Computed values

Q: What does HSE06 give for cubic Na₃PSe₄ (space group I4̄3m, #217)?
A: The energy of formation is -0.9 eV/atom.

Task: estimate the r2SCAN+SOC result for Mg2Y2ZnAu3 (space group I4mm).
Answer: energy of formation -0.7 eV/atom

Q: What does HSE06 give for NiB (space group Pnma, #62) (remark: doubtful: it includes the strain energy of another functional's geometry)?
A: The energy of formation is -0.2 eV/atom.
Experiment gives NiB (orthorhombic, Cmcm) a formation enthalpy of -46.4 kJ/mol (298 K).

Task: estimate the PBEsol+D3(BJ) result for Ba2AuIn3 (space group Cm) (remark: doubtful: it includes the strain energy of another functional's geometry).
Answer: energy of formation -0.5 eV/atom

Q: What does SevenNet-0 (machine-learned potential) give for ZrMoZn₄ (space group F4̄3m, #216)?
A: The energy of formation is -0.2 eV/atom.

Q: What does HSE06 give for FeCo₃Ga₄ (space group P4/mmm, #123) (remark: doubtful: the cell isn't fully relaxed)?
A: The energy of formation is -0.1 eV/atom.

Q: What does mBEEF give for BaSrLuAsO₆ (space group F4̄3m, #216)?
A: The energy of formation is -2.9 eV/atom.

Task: estimate the LDA result for ZnPbP₂ (space group I4̄2d, #122) (remark: doubtful: it includes the strain energy of another functional's geometry).
Answer: energy of formation 0.0 eV/atom

Task: estimate the MS1 result for Cu2CdSnS2Se2 (space group Fmm2) (remark: doubtful: it includes the strain energy of another functional's geometry).
Answer: energy of formation -0.3 eV/atom

Task: estimate the PET-OMat-S+D3(BJ) (machine-learned potential) result for Na₂SrI₄ (space group C2/m, #12).
Answer: energy of formation -1.7 eV/atom

Q: What does optB88-vdW give for HfTi₃CN (space group Amm2, #38)?
A: The energy of formation is -1.1 eV/atom.

Q: What does HSE06 give for BeZn₂SeTeS (space group Cm, #8)?
A: The energy of formation is -0.8 eV/atom.

Q: What does r2SCAN+D3(BJ)-ATM+SOC give for Pt₂CdAl (space group P4/mmm, #123)?
A: The energy of formation is -0.8 eV/atom.

Q: What does PBEsol give for AgInS₂ (space group Pmn2₁, #31)?
A: The energy of formation is -0.4 eV/atom.

Q: What does SCAN+rVV10 give for Mg₄ZnSe₅ (space group I4̄m2, #119)?
A: The energy of formation is -1.3 eV/atom.

Task: estimate the r2SCAN result for Lu₂AlSi₂ (space group Immm, #71).
Answer: energy of formation -0.7 eV/atom

Task: estimate the PBEsol result for YBiO₃ (space group R3c, #161).
Answer: energy of formation -2.4 eV/atom

Q: What does r2SCAN-L give for CuCdVO4 (space group Cmcm)?
A: The energy of formation is -1.8 eV/atom.

Q: What does LDA give for Ag2CdPbS2Se2 (space group Fmm2) (remark: doubtful: it includes the strain energy of another functional's geometry)?
A: The energy of formation is -0.2 eV/atom.

Task: estimate the MS-PBEl result for Y5AsSb4 (space group I4/mmm) (remark: doubtful: it includes the strain energy of another functional's geometry).
Answer: energy of formation -1.3 eV/atom

Task: estimate the PBEsol result for In₃Sb₂ (space group P3̄m1, #164).
Answer: energy of formation 0.0 eV/atom

Q: What does MS-B86bl give for CuB₂O₄ (space group C2/c, #15) (remark: not the ground state)?
A: The energy of formation is -1.7 eV/atom.

Task: estimate the HSE06 result for RhPtAl₂ (space group Pmmm, #47) (remark: doubtful: it includes the strain energy of another functional's geometry).
Answer: energy of formation -1.2 eV/atom

Q: What does HSE06 give for BaSrIn₄O₈ (space group Pm, #6)?
A: The energy of formation is -2.0 eV/atom.

Q: What does r2SCAN give for Ti4W (space group R-3m)?
A: The energy of formation is 0.0 eV/atom.

Task: estimate the BEEF-vdW result for Cs₃RbAuBr₃ (space group Amm2, #38).
Answer: energy of formation -1.6 eV/atom

Task: estimate the PET-OMat-S (machine-learned potential) result for Ir6Zn3Zr2Al (space group Immm).
Answer: energy of formation -0.6 eV/atom

Task: estimate the LDA result for Ru₃Al₂Sn (space group P3̄m1, #164).
Answer: energy of formation -0.5 eV/atom

Task: estimate the PBEsol result for PtAgCuAl₃ (space group Pmm2, #25).
Answer: energy of formation -0.3 eV/atom

Q: What does r2SCAN give for Cu₄Zn₂Ge₂Se₅S₃ (space group P1, #1)?
A: The energy of formation is -0.5 eV/atom.

Q: What does PBEsol give for Ag₂Al₂Se₂TeS (space group P1, #1)?
A: The energy of formation is -0.5 eV/atom.

Task: estimate the rSCAN result for TaNbC₂ (space group Pmmn, #59) (remark: doubtful: it includes the strain energy of another functional's geometry).
Answer: energy of formation -0.7 eV/atom